Simulation summary

Calculations on a neutral N vacancy (site 2 of 2) in Sc2AlN3 (Immm) (30-atom cell, from the pure elements) with RPBE (remark: doubtful: it includes the strain energy of another functional's geometry) yield a defect formation enthalpy ΔH_f of 3.1 eV.